Computed values

Compound & System & Theory & Remark & I$_{IR}$ per cell (E ⊥ surface) [km/mol] \\
\hline
amorphous SiO2 with 4.1 OH per nm² & band of the C-C stretch of CH bonded to two C (mixed with the bend of CH bonded to two C; the 3rd highest in wavenumber of 4 such; one mode per cell) at the reacting site after the step O-H* + SiPh(OMe)3 → O-SiPh(OMe)2* + MeOH, 1.5 nm² cell & GGA-PBEsol & not checked against measurements; one small patch, and a learned potential made the glass; the product may have lower forms & 0.3 \\